Calculated properties

SbSAt (#11); PBEsol; electron band mass: 0.19 mₑ
InAlTe₃ (#11); HSE06; electron band mass: 0.55 mₑ
Rb₂PbI₄ (#12); PBEsol; electron band mass: 0.47 mₑ
ordered Ba₀.₅Sr₀.₅Te (#160); PBEsol; electron band mass: 0.46 mₑ
Ca₅SeS₃Te (#8); r2SCAN+D4 (remark: doubtful); electron band mass: 0.41 mₑ
SnHg3ZnS5 (R3m); r2SCAN; electron band mass: 0.09 mₑ
Na₃Li₃TePo₂ (#44); optB86b-vdW; electron band mass: 0.18 mₑ
CaPb2I6 (C2/m); rVV10; electron band mass: 0.40 mₑ
Ca₄PAsBr₂ (#10); LDA (remark: doubtful); electron band mass: 0.47 mₑ
AgBa2TlI6 (R3); r2SCAN (remark: doubtful); electron band mass: 0.81 mₑ
Rb₂NaIrCl₆ (#225); r2SCAN; electron band mass: 0.70 mₑ
TlMgYCl₆ (#149); r2SCAN (remark: doubtful); electron band mass: 2.93 mₑ
YGa₂AlAs₄ (#121); r2SCAN; electron band mass: 0.13 mₑ
Ba₃BeN₂O (#123); MS1; electron band mass: 0.53 mₑ
Sr₂Na₂AsPO₈ (#38); r2SCAN; electron band mass: 0.49 mₑ
FrCs₂I₃Cl₆ (#12); r2SCAN; electron band mass: 1.02 mₑ
ZrSb₂O₆F₂ (#164); rVV10; electron band mass: 0.43 mₑ
Sc₃H₂FBr₃I₃ (#8); vdW-DF2 (remark: doubtful); electron band mass: 2.62 mₑ
SrCaNI (#160); HLE17; electron band mass: 0.68 mₑ
MgPbSSe (#12); HISS; electron band mass: 0.32 mₑ
GaAlS3 (Cmc21); r2SCAN+D3(BJ); electron band mass: 0.46 mₑ
LiTl₄F₅ (#87); PBEsol; electron band mass: 0.35 mₑ
CsRbKAt₃ (#12); r2SCAN; electron band mass: 0.29 mₑ
CaZrSiGeO₇ (#1); N12 (remark: doubtful); electron band mass: 3.20 mₑ
Pb₆S₅Te (#12); rev-vdW-DF2 (remark: doubtful); electron band mass: 0.15 mₑ
HgMg3S2Te2 (P3m1); r2SCAN; electron band mass: 0.17 mₑ
Mg₂TaN₃ (#15); optB86b-vdW; electron band mass: 0.60 mₑ
KRb3Sr4BiAs3 (I4mm); optPBE-vdW; electron band mass: 0.20 mₑ
MgPb₄Se₅ (#160); SCAN+rVV10; electron band mass: 0.74 mₑ
GaAl₂B₂N₅ (#44); PBEsol; electron band mass: 0.50 mₑ
Y₄Ge₂Br₃Cl (#8); r2SCAN+D3(BJ) (remark: doubtful); electron band mass: 0.31 mₑ
Rb₂KAt₃ (#164); PBEsol; electron band mass: 0.26 mₑ